{"formula": "MgYPd4Sn2", "sg": "R-3m", "case": "(11-20) face, 6.9 Å slab", "xc": "r²SCAN", "surface energy per unit area [J m-2]": 1.06}
{"formula": "LiHTe", "sg": "Pmc21", "xc": "HSE", "calculated min. direct gap [eV]": 2.841}
{"formula": "LaSnSbO6", "sg": "P312", "xc": "GGA-PBEsol", "enthalpy of formation [eV/atom]": -2.25}
{"formula": "SrPdSi3", "sg": "I4mm", "xc": "optPBE-vdW", "calculated bandgap energy [eV]": 0.00}
{"formula": "LaPdBi2", "case": "(101)-cut slab, thickness: approx. 8 Å, indexing: ordered cell, substitution: Pb for outermost Bi", "xc": "HSE12", "DOS within ~0.2 eV of EF [states/eV per atom]": 0.205}
{"formula": "VIr2", "sg": "I41/amd", "case": "(001) surface, 17.3 Å film", "xc": "r²SCAN+D3(BJ)-ATM", "surface energy per unit area [J m-2]": 3.75}
{"formula": "La8PtGe5", "sg": "I-4", "case": "In substituting for Ge (site 2 of 2), 1 in 10", "xc": "r²SCAN+D3(BJ)-ATM", "energy of substitution [eV]": 1.39}
{"formula": "Zr3O2", "sg": "R-3c", "case": "(10-11) surface, 11.5 Å film", "xc": "r²SCAN+D3(BJ)", "work function [eV]": 2.92}
{"formula": "Fe2Co2Ni", "sg": "I4mm", "case": "(100) face, 3.7 Å slab", "xc": "GGA-PBEsol", "average nearest-neighbor distance ⟨dNN⟩ [Å]": 2.310, "slab thickness d between the centres of the outermost atoms [Å]": 2.376, "minimum nearest-neighbour distance [Å]": 2.184}
{"formula": "Rh2Pt4In5Sn3", "sg": "Pm", "xc": "r²SCAN+rVV10", "remark": "doubtful: it includes the strain energy of another functional's geometry", "enthalpy of formation [eV/atom]": -0.46}
{"formula": "MnIn2HfO6", "sg": "R3", "case": "neutral In-site vacancy (VIn) (site 2 of 2), calculated in a cell of 40 atoms", "xc": "HSE", "calculated HOMO-LUMO energy gap ΔEHL [eV]": 1.947, "net spin magnetic moment per cell [Bohr magnetons]": 17, "highest spin moment of any atom [Bohr magnetons]": 4.590}
{"formula": "ScPtNiGa", "sg": "P-6m2", "case": "(11-20) surface, 6.2 Å film", "xc": "MACE-MPA-0 (machine-learned potential)", "surface energy per unit area [J m-2]": 1.37}
{"formula": "Nb2V2C3", "sg": "C2/m", "xc": "GGA-PBEsol", "DOS within ~0.2 eV of EF [states/eV per atom]": 0.518}
{"formula": "Ba3RuFe2O9", "sg": "P-3m1", "case": "neutral O-site vacancy (VO) (next to 1 Fe and 1 Ru), calculated in a cell of 30 atoms", "xc": "GGA-PBEsol", "remark": "doubtful", "DOS within ~0.4 eV of EF [states/eV per atom]": 0.431, "DOS spin polarization near EF [%]": 4.48, "net spin magnetic moment per cell [Bohr magnetons]": 14.18, "highest spin moment of any atom [Bohr magnetons]": 3.084}
{"formula": "ScPt2In", "case": "(110)-cut slab, thickness of about 9 Å, with substitution of the outermost In by Al", "xc": "GGA-PBEsol", "DOS within ~0.2 eV of EF [states/eV per atom]": 0.453}
{"formula": "SnZnTe2", "sg": "P63mc", "case": "sheet, 1 layer", "xc": "rVV10", "remark": "doubtful", "E_vac − E_VBM [eV]": 5.72}
{"formula": "Ba4Zn2In", "sg": "R-3m", "case": "(0001) surface, 9.3 Å film", "xc": "HSE", "work function [eV]": 2.24}
{"formula": "ullmannite-type IrBiSe", "case": "Sn on the Bi site (SnBi), sublattice concentration 1/8", "xc": "GGA-PBEsol", "remark": "doubtful", "energy of substitution [eV]": -0.07}
{"formula": "Sn2GeC", "sg": "C2/m", "xc": "PET-OMAD-S (machine-learned potential)", "Hill-averaged shear modulus GH [GPa]": 31.45, "Young's modulus (Voigt–Reuss–Hill average) [GPa]": 82.79, "highest Gamma-point phonon wavenumber of the calculated cell [cm⁻¹]": 599.4, "νH": 0.316, "empirically estimated Vickers hardness [GPa]": 4.749, "longitudinal wave speed cL in a polycrystal [km/s]": 4.344}
{"formula": "CdHg2SSe2", "sg": "Cmc21", "case": "(100) surface, 6.4 Å film", "xc": "vdW-DF2", "E_vac − E_CBM [eV]": 4.86}
{"formula": "HfCo4Al3", "sg": "P4/mmm", "case": "neutral Al-site vacancy (VAl) (site 3 of 3), calculated in a cell of 32 atoms", "xc": "GGA-PBEsol", "DOS within ~0.4 eV of EF [states/eV per atom]": 0.568, "net spin magnetic moment per cell [Bohr magnetons]": 0.000, "highest spin moment of any atom [Bohr magnetons]": 0.000}
{"formula": "Ba2AuSe", "sg": "Pmmn", "case": "(001) face, 9.4 Å slab", "xc": "HSE", "calculated bandgap energy [eV]": 0.00}
{"formula": "NaAg2Cl3", "sg": "I4/mmm", "case": "Se on the Cl site (SeCl) (next to 5 Ag and 1 Na), sublattice concentration 1/15", "xc": "MS-PBEl", "energy of substitution [eV]": 1.23}
{"formula": "FeCo5Al6", "sg": "Cmmm", "case": "neutral Fe-on-Co antisite (FeCo) (site 2 of 3), calculated in a cell of 36 atoms", "xc": "GGA-PBEsol", "DOS within ~0.4 eV of EF [states/eV per atom]": 0.568}
{"formula": "Ca4PtAu", "sg": "C2/c", "xc": "HSE", "calculated bandgap energy [eV]": 0.00}
{"formula": "RbBrF2", "sg": "R-3m", "case": "(11-20) surface, 6.8 Å film", "xc": "GW (G0W0 from PBE)", "remark": "doubtful", "calculated min. direct gap [eV]": 7.851}
{"formula": "Na5AuBrCl3", "sg": "Cm", "xc": "HSE", "enthalpy of formation [eV/atom]": -1.50}
{"formula": "Y4SiAs2Se", "sg": "I-4m2", "case": "(100) face, 8.6 Å slab", "xc": "SOGGA", "DOS within ~0.2 eV of EF [states/eV per atom]": 0.157}
{"formula": "Co2Pt3", "sg": "Fmmm", "xc": "r²SCAN", "longitudinal wave speed cL in a polycrystal [km/s]": 4.646, "polycrystalline shear wave velocity [km/s]": 2.405, "ΘD (elastic) [K]": 334.6}
{"formula": "SnGeSi2O8", "sg": "P1", "xc": "SevenNet-0 (machine-learned potential)", "polycrystalline shear wave velocity [km/s]": 2.488, "ΘD (elastic) [K]": 315.5}
{"formula": "Cu2AsCl", "sg": "P3m1", "case": "(11-20) face, 8.3 Å slab", "xc": "BLYP", "calculated bandgap energy [eV]": 0.00}
{"formula": "Cd2Zn4S3Se3", "sg": "Pm", "case": "neutral Zn vacancy (site 2 of 4), 24-atom cell, from the pure elements", "xc": "optB88-vdW", "remark": "doubtful: it includes the strain energy of another functional's geometry", "energy of formation [eV]": 3.34}